bare alpha-quartz SiO₂ (0001) with bridging-oxygen (siloxane) termination, reaction AlMe3 → AlMe2* + Me* (dissociative adsorption), 1.44 nm² surface cell; HSE06-D3(BJ)//r2SCAN+rVV10 (remark: not checked against measurements); adsorption energy before reaction (negative if bound): -0.62 eV
TiO₂ (rutile, P4₂/mnm, clean (110) surface), ligand transfer O* + SiF4 → O-SiF3* + F*, which hands F to a top Ti atom (originally bonded to 5 O), surface unit cell of 1.15 nm²; RPBE//r2SCAN+rVV10 (remark: not checked against measurements; sensitive to the slab's thickness); adsorption energy before reaction (negative if bound): 0.26 eV; reaction energy (from the separated reactants to the product): -0.41 eV